Computed values

With PBE, we obtain for Sr₂CuCoO₆ (space group P4/mmm) (ε_[100] = +2%, uniaxial) a magnetic moment per atom of 0.31 μB per atom. With PBEsol, we obtain for Nb₃Ag (space group Pm-3m) (remark: without LO-TO splitting) a highest Γ-point phonon frequency of 225 cm-1. In experiments on unstrained GeO2 (rutile, P42/mnm), the band gap is 4.68 eV. With HSE06@PBE, we obtain for rutile germania (space group P4₂/mnm) (-1% (001) biaxial strain) a calculated smallest valence-to-conduction band gap at the same k-point of 3.057 eV. Experiment gives GaAs (F-43m) a formation enthalpy of -71 kJ/mol (298 K). With PET-MAD-S 1.6 (machine-learned potential), we obtain for GaAs (gallium arsenide) (space group P4/mmm) a formation enthalpy of 0.31 eV atom⁻¹.